At the r2SCAN+rVV10 level, a surface Ta atom (bonded to 10 Ta, and to N of the adsorbate; 0.3 Å above the adsorbate-free surface's top heavy atom; one of 2 alike) beside reacted SiH(NMe2)3 (split into C6H18N3Si (on Ta) and H (on Ta)) on clean (110) surface of tantalum (0.81 nm⁻² coverage) (remark: other products may be lower) shows a shortest Ta-Ta bond distance of 2.83 Å, a maximum Ta–Ta bond length of 3.45 Å and a Ta(surface)-N(adsorbate) bond distance of 2.28 Å.